First-principles data

Formula  Case  Method  Remark  Thermochemical threshold energy at 0 K [eV]
gas-phase dissociative ionization e⁻ + Rh(acac)(chd) → Rh(acac) + chd⁺ + 2 e⁻  acac: acetylacetonato, chd: 1,3-cyclohexadiene  PBE0-D3(BJ)//ωB97X-D3(BJ)  not checked against measurements; a ground state's spin is unsure  11.00
gas-phase dissociative electron attachment e⁻ + SnPhCl3 → SnPhCl2⁻ + Cl  -  B2GP-PLYP-D3(BJ)//ωB97X-D3(BJ)  not checked against measurements  0.38
gas-phase dissociative ionization e⁻ + Ti(NH2)3(NMe2) → Ti(NH2)3⁺ + NMe2 + 2 e⁻  -  B2GP-PLYP-D3(BJ)//ωB97X-D3(BJ)  not checked against measurements  9.64
gas-phase ion-pair formation e⁻ + GaH2(OEt) → GaH2⁻ + OEt⁺ (rearranged) + e⁻  -  r²SCAN-D4//ωB97X-D3(BJ)  not checked against measurements  9.12